At the r2SCAN level, LiFePt2 (Cmmm, No. 65) shows a magnetic moment of 0.00 μB/atom.
At the r2SCAN level, ScB2CO6 (P-1, No. 2) shows a magnetic moment of 0.00 μB/atom.
According to HSEsol, KMgInAs2 (P3m1, No. 156) has a magnetic moment of 0.00 μB/atom.
At the HSEsol level, GeS2 (P4_2/nmc, No. 137) shows a magnetic moment of 0.00 μB/atom.